First-principles data

Formula  System  Method  Minimum bond distance r_min(Ga–As) [Å]  Longest Ga-As bond distance [Å]  Length of the Ga-O bond to the adsorbed species [Å]
bare GaAs(110) surface  surface Ga atom (bonded to 3 As, and to O of the adsorbate; 0.4 Å below the adsorbate-free surface's top heavy atom) beside intact adsorbed acetylacetone (enol), coverage 0.74 per nm²  r2SCAN+rVV10  2.44  2.45  2.04